First-principles data

clean Mo(110) surface versus an a-SiO2 surface with 4.1 OH groups per nm², initial uptake of Mo(CO)6 after the inhibitor ethanol (100 Pa; a full layer wherever it stays), precursor gas at 10 Pa by transition-state theory on rev-vdW-DF2//r2SCAN+rVV10 (no better than guessing on published processes) (remark: this method missed its lab check on sticking probabilities; first steps on ideal surfaces, not a film's selectivity; one patch of a glass that a learned potential made; the slab has a lower form; this approach missed its lab check on selectivity; uptake on Mo(110) is rough) -> log10[uptake rate on Mo(110) / uptake rate on SiO2] at 150 °C -16.3, log10[uptake rate on Mo(110) / uptake rate on SiO2] at 250 °C -13.7, log10[uptake rate on Mo(110) / uptake rate on SiO2] at 350 °C -11.9